compound & system & method & remark & ²⁹Si a$_{iso}$ [MHz] & A$_{dip}$(²⁹Si) (A∥ = A$_{iso}$ + 2A_dip) [MHz] \\
\hline
silicon & Tc$_{\mathrm{i}}$ center, charge -1, spin 1, about Td symmetry, nucleus: Si with 4 Si at 2.35 to 2.36 Å, 8.17 Å from the atom with the most spin, mean of 12 alike & PBEsol on HSE06 geometries & sensitive to the k-mesh; the isotropic part lacks core polarization & -3.75 & -0.22 \\